DFT results

r2SCAN+rVV10 gives a neutral Y interstitial in Chevrel-phase YMo6S8 (space group R-3) (30-atom cell, from the pure elements) an energy of formation of -0.99 eV.